When an Al$_{4}$InAs$_{3}$Sb$_{2}$(100) slab in #5 (14.1 Å film) is calculated with HSEsol, the electron affinity is 4.37 eV.

When the (100) surface of Ag2ZnSiO4 in I-4 (7.4 Å film) is calculated with HSE06, the electron affinity is 5.04 eV.

When the (100) surface of CdZnSSe in Pmn21 (4.0 Å film) is calculated with PBEsol, the electron affinity is 3.57 eV.

When the (110) surface of CdGaNO in Pca21 (8.9 Å film) is calculated with r2SCAN, the electron affinity is 4.42 eV.